First-principles data

- Si0.5Ge0.5(100)-(2×1), with one F on each dimer atom, etch step F2(g) → F (on a further Ge) + F (on the site's neighbour Si and a further Ge), with the surface's Si-Ge parted (the first reaction of F2 near the Si-Si back bond of (*Si)2SiF2; once the site has reacted with 1 F2), near the site: one Si that starts bonded to Si at 2.33, Ge at 2.39, Ge at 2.39 and Ge at 2.40 Å, 1.22 nm² cell: r2SCAN+rVV10 (remark: one random arrangement of the alloy) TS bond distance of the F–F bond cleaved in the reaction 1.43 angstrom